PBEsol on HSE06 geometries gives a W-on-Ti substitution in tetragonal strontium titanium trioxide (q = +1, S = 1/2, approximately C1 symmetry) (remark: some of the distortion may be the host's own) a sum of O atomic spin populations of 0.12 electrons, a sum of Sr atomic spin populations of 0.03 electrons, a sum of Ti atomic spin populations of 0.65 electrons and a sum of W atomic spin populations of 0.20 electrons.
harmonic transition-state theory on r2SCAN+rVV10//rev-vdW-DF2 gives the reaction Mo(CH2CHCH2)Cp(CO)2* → MoCp(CO)2* + CH2CHCH2* on Mo(321) precovered with 1.8 (Cp) per nm² (surface cell area 1.67 nm²) (remark: the same calculation in rev-vdW-DF2 missed its lab check on clean surfaces' barriers; the barrier may be far too high, as the path may not begin at the reactant's lowest pose; DFT didn't follow the whole path; may be too fast, as any rise to the separated fragments isn't counted) a common logarithm of the reaction probability per surface collision from the gas phase at 300 °C, layer blocking not included of 0.0.
RPBE//rev-vdW-DF2 gives the elementary step CH2CHCC* + * → CHCHCC* + H* on Rh(100) an activation energy from the adsorbed reactant of 0.49 eV.
r2SCAN+rVV10//rev-vdW-DF2 gives the reaction Si3H8* → SiH3SiH2SiH2* + H* on Si-terminated IrSi(011) (axes b < a < c) precovered with 2.5 CH2CHCH2 per nm² (surface cell area 1.57 nm²) (remark: the same calculation in rev-vdW-DF2 missed its lab check on clean surfaces' barriers; the layer rearranges into a higher form than its reference, and a lower one may exist; an adsorbate has partly split; an adsorbed state may be short-lived; the saddle has no imaginary mode on a rigid slab; the saddle is mainly another motion than the bond's breaking) an E_TS − E(separately adsorbed products) of 2.46 eV.
optB88-vdW//rev-vdW-DF2 predicts that SiH2CH3 adsorbed on Si-terminated tetragonal MoSi2(112) precovered with 8.1 Cl per nm² (1.24 nm² cell) (remark: the same calculation in rev-vdW-DF2 missed its lab check on clean surfaces; the surface itself rearranges; the layer rearranges into a higher form than its reference, and a lower one may exist; an adsorbed state may be short-lived; the layer has a lower arrangement that the search missed; may include a further rebuilding of the surface) has a ΔE_f (vs. CH4(g), SiH4(g), H2(g)) of 0.32 eV and a ΔΔE_ads vs. clean surface (positive = weaker binding) of 0.98 eV.
DFT-HSE06 predicts that N interstitial near the amorphous Al2O3/amorphous InGa3Zn2O8 interface (0.7 Å into the amorphous InGa3Zn2O8 from interface 2, bonded to 1 In + 2 O at charge +3, bonded to 1 Ga + 1 O + 2 Zn at charge -1) (remark: one site in one model; shallow levels aren't counted; includes a wider rearrangement of the stack; a more oxidized form may be more stable) has a thermodynamically stable charge state with E_F at the valence band maximum of amorphous InGa3Zn2O8 of 3 e and a stable charge state with the Fermi level at the conduction band minimum of a-InGa3Zn2O8 of 0.00 e.
DFT-PBEsol gives CoFe in Pm-3m (in tension along [110], other stresses relaxed) (remark: past the first instability in PBEsol) a transverse strain along [001] at 15% tensile strain of -6.2 %, a transverse strain along [001] at 17.5% tensile strain of -7.1 %, a transverse strain along [001] at 20% tensile strain of -8.2 %, a transverse strain along [001] at 22.5% tensile strain of -8.8 %, a transverse strain along [001] at 25% tensile strain of -9.5 % and a transverse strain along [001] at 27.5% tensile strain of -11.2 %.
DFT-r2SCAN predicts that a vanadium-on-Si substitution in ruthenium monosilicide (RuSi) in Pm-3m (remark: not checked against measurements; the lone guest isn't fully relaxed) has a heat of solution of vanadium (references: bulk V and bulk Si) of 0.28 eV.
DFT-r2SCAN predicts that Cu in place of Al at the NiAl(110)/Ta(110) (bcc) coincidence interface (1 solute per 0.70 nm², 2:3 surface unit cell match, twist angle 0°, Ta strain 0.1% and 0.1%) (remark: this method missed its lab check; an idealized interface, with no sites tried inside the Ta; the conductor would break within itself first) has a ΔW_sep per solute atom (Rice-Wang), solute on the NiAl fracture surface, negative for embrittlement of 0.22 eV and a segregation-induced change in W_sep per unit area (solute staying on the NiAl fracture surface) of 0.05 J m⁻².
DFT-r2SCAN gives F at the Σ3 (112)[1-10] symmetric tilt grain boundary in bcc Ta (substituting on the most compressed Ta site, one solute atom per 0.80 nm²) (remark: this method missed its lab check; the solute relaxes over 1 Å off that site) a solute binding energy relative to an interstitial site in bulk Ta, negative if bound of 0.91 eV.
r2SCAN molecular dynamics predicts that the recoil ejection of ZnF from the surface of (10-10) surface of wurtzite ZnO, originally clean, then F-substituted (O replaced by 2 F, 6.0 per nm²) (kick along the outward surface normal applied to ZnF as a unit, bridging ligands included, 1 Zn-O, 2 Zn-F and 1 F-Zn surface bonds, Zn 0.75 Å beneath the topmost atom, 1.34 nm² supercell, T = 0 K) (remark: not checked against measurements; may be off, as the trajectory didn't conserve energy well; the fragment may still share charge with the slab where its flight was stopped; the threshold for a recoil of one of its atoms alone could be quite different) has a minimum recoil energy for the Zn to leave as ZnF2 of 11.8 eV.
binary-encounter-Bethe (BEB) theory on G0W0 levels//ωB97X-D3(BJ) predicts that gaseous Rh(CO)2(NO) (name: dicarbonyl(nitrosyl)rhodium) (remark: not checked against measurements) has a total electron impact ionisation cross-section at 10 eV of 0.392 Å², a total electron impact ionisation cross-section at 12 eV of 1.40 Å², a total electron impact ionisation cross-section at 15 eV of 2.76 Å², a total electron impact ionisation cross-section at 20 eV of 5.42 Å², a total electron impact ionisation cross-section at 30 eV of 9.96 Å² and a total electron impact ionisation cross-section at 50 eV of 14.1 Å².
r2SCAN on r2SCAN+rVV10 geometries predicts that one Cl2 molecule in amorphous SiO2 of ordinary density, built by bond switching (at one cell's bottleneck, in a ring of 8 Si and 8 O atoms, centred 2.34 Å from the nearest atom of the undisturbed glass, closest contact Cl to O 2.75 Å) (remark: not checked against measurements; the glass is a bond-switching model) has a gas permeation barrier, taken as the maximum insertion energy along the easiest path through the glass with respect to the free gas of 1.05 eV and a bottleneck energy of the easiest diffusion path through the glass, relative to the most stable site of 1.12 eV.
DFT-r2SCAN predicts that heavily cadmium-doped AlSb (F-43m, 1.1×10²¹ dopant atoms/cm³ on 6.25% of the aluminum sites) (periodically arranged neutral impurities, cell dimensions from r2SCAN+rVV10 for the undoped crystal, no spin-orbit interaction) (remark: not checked against measurements) has an E_V − E_F of 0.238 eV and an energy difference between the conduction band edge and the Fermi level (E_c − E_F) of 1.638 eV.
RPBE//r2SCAN+rVV10 gives the reaction N-H* + Hf(NMe2)4 → N-Hf(NMe2)3* + HNMe2 (first ligand exchange) on θ-TaN(0001), with a full layer of NH in the places of the next N (0.89 nm² cell) (remark: r2SCAN+rVV10 missed its lab check on barriers; a higher saddle may lie on the way; crowded by its periodic images; includes a rearrangement after desorption; its electronic state is in doubt) an E_a,overall incl. desorption (largest energy increase from any state to a later one) of 3.11 eV.
HSE06 on r2SCAN geometries predicts that P-4m2 InAlP2 doped with 6.8×10^20 cm^-3 C on P sites (3.12% substitution) (long-range-ordered alloy, regularly spaced neutral dopants, constrained to the pristine r2SCAN cell, no SO coupling) (remark: not checked against measurements) has an E_C at 0.21 of ΓZ minus E_CBM (undoped host) of 0.136 eV, a change on doping of the conduction-band valley energy at 0.21 from Γ to Z relative to E_C of -0.034 eV, an energy of the conduction valley at R relative to the band edge in the undoped host of 0.327 eV and a change on doping of the conduction-band valley energy at R relative to E_C of -0.039 eV.
LAK on r2SCAN geometries gives an O atom (bonded to 1 In and 2 Ga; 3.25 Å from the defect) at interstitial H (charge -1; as a hydroxyl; nearest metals Ga at 2.5 Å, In at 2.6 Å, Ga at 2.8 Å, In at 2.9 Å and Ga at 2.9 Å) in amorphous In-Ga-O with In:Ga = 1:2 (remark: such values missed their lab check; a learned potential made the glass; metals trap two of the electrons, and in HSE06 such forms are almost never as stable as charge +1; includes a lasting rearrangement of the glass) a nuclear quadrupole coupling constant C_Q of ¹⁷O of 2.93 MHz.
DFT-PBEsol gives tungsten at the coincidence-lattice interface between the (111) face of Cu and the (0001) face of Ti (1 solute per 0.66 nm², 4:3 surface unit cell match, twist angle 30°, Ti strain -0.6% and -0.6%) (remark: not checked against measurements; an idealized interface, with no sites tried inside the Ti) a segregation energy at the most stable site, relative to a substitutional site in bulk Cu (negative = favorable segregation) of -0.79 eV.
rev-vdW-DF2 on r2SCAN+rVV10 geometries predicts that one Ar atom in a-ZrSiO4 (at one cell's bottleneck, in a ring of 2 Zr, 3 Si and 5 O atoms, centred 1.68 Å from the nearest atom of the undisturbed glass, closest contact Ar to O 2.59 Å) (remark: not checked against measurements; a learned potential made the glass; bonds of the glass change) has a gas permeation barrier, taken as the maximum insertion energy along the easiest path through the glass with respect to the free gas of 2.70 eV and a bottleneck energy of the easiest diffusion path through the glass, relative to the most stable site of 2.30 eV.
BEEF-vdW + harmonic transition-state theory on rescaled rev-vdW-DF2 geometries and vibrations gives surfaceward diffusion of B at C49-TiSi2(021) (Si termination) (axes a < c < b, 1.2 B atoms/nm², from its most stable site 2.37 to 4.73 Å deep to that up to 2.37 Å deep) (remark: not checked against measurements; the real surface would probably be partly covered by its own adatoms; a host atom moved far off its site; the saddle leads to a state with a displaced host atom) a log₁₀ k (T = 200 °C, k in s⁻¹) of 0.2, a log₁₀ k (T = 300 °C, k in s⁻¹) of 2.5 and a log₁₀ k (T = 400 °C, k in s⁻¹) of 4.0.
DFT-r2SCAN gives a S-on-O substitution next to a Li-on-Ga substitution in beta-gallium sesquioxide in C2/m (defect charge 0, 4-fold Ga site (Ga–O 1.84–1.87 Å) and 3-fold O site (O–Ga 1.84–1.94 Å)) (remark: such values missed their lab check) an initial-state ΔBE(O 1s) vs. defect-free crystal (single atom at r = 3.5 Å from defect center) of 0.04 eV, an initial-state ΔBE(O 1s) vs. defect-free crystal (single atom at r = 3.6 Å from defect center) of -0.16 eV, an initial-state ΔBE(O 1s) vs. defect-free crystal (single atom at r = 4.3 Å from defect center) of -0.31 eV and an initial-state ΔBE(O 1s) vs. defect-free crystal (single atom at r = 4.4 Å from defect center) of 0.32 eV.
DFT-r2SCAN predicts that interstitial H near the Si(001)/Si2N2O interface (0.4 Å into the amorphous Si2N2O from interface 2, bonded to 1 N at charge +1, bonded to 1 N at charge -1, Fermi level at the VBM of Si, against H2 molecules) (remark: one site in one model; not checked against measurements) has a formation energy of the defect with charge q = +1 of -0.80 eV.
HSE06 on r2SCAN+rVV10 geometries predicts that charge-compensated Zn-doped tetragonal Hf0.5Zr0.5O2 (P42/nmc) with Zn on 3.12% of cation sites and vacancies on 1.56% of O sites (polar-phase (111) in-plane lattice, ε_∥ = +2%, this phase in its lowest-energy epitaxial orientation, single quasirandom Zr16Hf15ZnO63 supercell) (remark: not checked against measurements; the tetragonal cell is distorted, and is tetragonal only on average) has a calculated band gap (counting any defect levels) of 5.71 eV.
r2SCAN molecular dynamics predicts that one impact of a neutral 25 eV Kr atom on clean (110) surface of tungsten (normal impact, in-plane distance from the aim point 0.87 Å for outermost-layer W and 0.84 Å for W at depth 2.1 Å, sample at 0 K, depths referenced to the topmost host atom, negative outward) (remark: one trajectory, not a mean) has a distance between the projectile and the closest atom at time 1.3 fs of 4.39 Å, a distance between the projectile and the closest atom at time 9.8 fs of 3.76 Å, a distance between the projectile and the closest atom at time 18.4 fs of 3.13 Å, a distance between the projectile and the closest atom at time 27 fs of 2.51 Å, a distance between the projectile and the closest atom at time 36.2 fs of 1.94 Å and a distance between the projectile and the closest atom at time 42.9 fs of 1.73 Å.